Calculated properties

* cubic Be2PtLi in Fm-3m, #225: isotropic Eliashberg theory in r2SCAN r2SCAN superconducting transition temperature from isotropic Eliashberg theory 3.6 K
* cubic BeTcSc2 in Fm-3m, #225: isotropic Eliashberg theory in r2SCAN r2SCAN superconducting transition temperature from isotropic Eliashberg theory 3.6 K
* trigonal BeYBr in P-3m1, #164: isotropic Eliashberg theory in r2SCAN r2SCAN superconducting transition temperature from isotropic Eliashberg theory 2.9 K
* TiAl3-type Pd3Ta: isotropic Eliashberg theory in r2SCAN r2SCAN superconducting transition temperature from isotropic Eliashberg theory 0.0 K